rhombohedral Ti2Mo2C3 (R3m, no. 160), neutral carbon vacancy defect (VC) (site 2 of 3), cell size N_atoms = 28 | DFT-PBEsol | average outward displacement of the defect's nearest neighbors: 0.026 Å | largest displacement magnitude among host-lattice atoms: 0.075 Å
IrO2, (100) film, ~11 Å thick, outermost O replaced by Se | DFT-PBE | WF: 4.93 eV
rhombohedral PbSnSSe (R3m, no. 160), (11-20) surface plane, film thickness 4.2 Å | DFT (LDA) | ionization energy: 4.95 eV
rhombohedral MgSnO3 (R32, no. 155) | DFT-PBE | enthalpy of formation: -2.08 eV per atom
orthorhombic In2GaP3 (Imm2, no. 44), (1 0 0) surface plane, film thickness 4.0 Å | PBE+D3(BJ) (remark: doubtful: it includes the strain energy of another functional's geometry) | surface energy γ: 0.76 J/m2
LiSb (P4/mmm), neutral Sb interstitial, 32-atom cell | DFT-PBEsol | mean density of states in a window of roughly ±0.4 eV centred on E_F: 0.336 states/eV per atom
cubic Ba2ZrTiO6 (Fm-3m, no. 225) | LDA+U | conduction-band effective mass: 0.58 m_0
orthorhombic Ni2InSb (Pmn21, no. 31), (1 0 0) surface plane, film thickness 5.7 Å | AM05 | surface energy γ: 1.36 J/m2